Within r²SCAN+rVV10 with HSE06 band edges, GaP(110) on a ZnTe(110) substrate is found to have a valence offset (film less substrate) of -0.12 eV and a conduction offset (film less substrate) of 0.06 eV.